## the reaction CH3CHC(O)CHCCHCHC* → CH3CHC(O)CHC* + CHCHC* on Ru(0001)
r²SCAN+rVV10//rev-vdW-DF2 results
remark: the same calculation in rev-vdW-DF2 missed its lab check
forward barrier E_a,fwd, referenced to the adsorbed reactant: 1.10 eV